COOH* dissociation into CO* and OH* on Ru(10-15) | optB88-vdW//rev-vdW-DF2 (remark: not checked against measurements) | reaction energy for separately adsorbed reactants and products: -1.16 eV